Calculated properties

hybrid DFT (HSE06) run on trigonal Al2 Mo1 N4 W1 (space group P3m1, no. 156), (11-20) facet, 6.0 Å film finished: ionization potential (IP) = 4.34 eV
optB88-vdW run on trigonal La2 P1 Pt2 Sb1 (space group P3m1, no. 156), (11-20) facet, 8.8 Å film finished: ionization potential (IP) = 4.01 eV